DFT results

ScNiMg (P-62m) was studied in PET-OMat-S (machine-learned potential), where its elastic constant C44 equals 40.72 GPa, its Poisson's ratio (Hill average) equals 0.375, its longitudinal speed of sound in a polycrystal equals 5.136 km/s, its transverse speed of sound in a polycrystal equals 2.297 km/s and its elastic Debye temperature equals 296.3 K.
Within r²SCAN, K3Na6As2P (Immm) is found to have an electron effective mass of 0.14 m_e.
orthorhombic RuWV4 (Cmmm, No. 65) (biaxially strained by -2% in the (001) plane) was studied in GGA-PBEsol (remark: without LO-TO splitting), where its highest zone-center phonon equals 351 cm-1.
tetragonal MgP2 (I4122, No. 98) was studied in HLE17, where its hole mass (harmonic mean over directions) equals 0.513 m_e.
cubic AlPtNiTi (F-43m, No. 216) (external pressure of 8 GPa) was studied in HSE, where its volume equals 13.3 Å³/atom.
Within optB88-vdW, Au4S4I3Br (P1) (remark: doubtful: the gap is so narrow that the bands may be inverted) is found to have a hole mass (harmonic mean over directions) of 1.308 m_e.
Within PBEsol+SOC, orthorhombic CoFeSrSi2 (F222, No. 22) is found to have a density of states within about 0.4 eV of the Fermi level of 0.617 states/eV per atom.
tetragonal AlAgS2 (P42/m, No. 84) (at the lattice parameters of AgAlSe2) was studied in MACE-MPA-0 (machine-learned potential) (remark: without LO-TO splitting), where its highest zone-center phonon equals 457 cm-1.
orthorhombic Pb2HfGeO8 (Cmm2, No. 35) (at the lattice parameters of HfSn2GeO8) was studied in HSE, where its calculated band gap equals 2.55 eV.
Within OFR2, rhombohedral Bi4AlIn3 (R3m, No. 160) is found to have a density of states within about 0.2 eV of the Fermi level of 0.057 states/eV per atom.
monoclinic Al2Ge2O7 (C2/m, No. 12) was studied in GGA-PBEsol, where its formation energy equals -2.25 eV/atom.
monoclinic ZrHfCa2SbP3 (Pm, No. 6) (biaxially strained by -1% in the (001) plane) was studied in vdW-DF3-opt2, where its density of states within about 0.2 eV of the Fermi level equals 0.188 states/eV per atom.
Within r²SCAN, NaMg2GaO4 (I-42m) (remark: doubtful) is found to have a hole mass (harmonic mean over directions) of 6.952 m_e.
CaCrOS (Cmc21) was studied in GGA-PBEsol, where its transverse speed of sound in a polycrystal equals 2.799 km/s and its elastic Debye temperature equals 368.6 K.
Within r²SCAN, monoclinic InCu5 (C2/m, No. 12) is found to have a lattice constant a of 4.557 Å, a lattice constant b of 8.027 Å, a lattice constant c of 4.513 Å, a density of 9.164 g/cm³, a mean distance to the nearest neighbour of 2.575 Å and a β of the conventional cell of 108.3 °.
cubic Cu2LaMg (Fm-3m, No. 225) (biaxially strained by +2.4% in the (111) plane) was studied in GGA-PBEsol, where its volume equals 20.1 Å³/atom.